| formula | symmetry | method | remark | net magnetic moment [μB per atom] |
|---|---|---|---|---|
| chromium vanadium molybdenum oxide (CrV3MoO12) | No. 5 | r²SCAN+U | the magnetic order is undecided | 0.18 |
| sodium cadmium tin oxide (Na2Cd3SnO6) | No. 12 | r2SCAN | - | 0.00 |
| CoCuIn2Sn4 intermetallic | No. 12 | r2SCAN | - | 0.00 |
| Mg4Be6O(PO4)6 | No. 195 | r2SCAN | - | 0.00 |
| barium silver oxide (Ba3Ag2O5) | No. 61 | HSE06 | - | 0.00 |
| Os3Zn2B2 | P63/mmc | r2SCAN | - | 0.00 |
| barium aluminum arsenide (BaAl2As2) | No. 194 | r2SCAN | - | 0.00 |
| Co5Ga4Ge | R-3m | r2SCAN | - | 0.00 |